Calculated properties

## wurtzite GaN in P63mc, Ag on Ga's site, charge -1, spin 1/2, about C3v symmetry, nucleus: Ga with 4 N at 1.95 to 1.96 Å, 7.3 Å from the atom with the most spin
PBEsol on HSE06 geometries results
nuclear quadrupole coupling constant (NQCC) of gallium-69: -0.63 MHz
Voronoi atomic spin population ρ: 0.002 electrons

## β-Ga$_{2}$O$_{3}$ in C2/m, Li substituting for Ga next to a vacant O site (LiGa–VO), charge +2, spin 1, on the Ga site with 4 O at a mean 1.84 Å and the O site with 3 Ga at a mean 1.91 Å, about Cs symmetry, nucleus: Ga with 4 O at 1.83 to 1.89 Å, 1.89 Å from the atom with the most spin, mean of 2 alike
DD-PBE0 on HSE06 geometries results
nuclear quadrupole coupling constant (NQCC) of gallium-69: 25.7 MHz
Voronoi atomic spin population ρ: -0.006 electrons